At the DFT (PBE) level, YAl<sub>4</sub>GaN<sub>6</sub> (C2) shows a ΔH<sub>f</sub> of -0.94 eV/atom.

At the SevenNet-l3i5 (machine-learned potential) level, the (110) surface of HfPdAl (F-43m) (8.7 Å film) shows a specific surface energy of 1.41 J m-2.

According to DFT-LDA, a slab model of the (001) surface of nickel monosilicide (~11 Å thick, outermost Si replaced by Ge) has an electronic density of states near the Fermi level (within about 0.2 eV) of 0.397 states/eV per atom.

At the WC level, a ZnAl(11-20) slab (R-3m) (5.7 Å thick film) (remark: doubtful: the k-mesh, or the interpolation on it, may be too coarse) shows an electronic density of states near the Fermi level (within about 0.2 eV) of 0.322 states/eV per atom.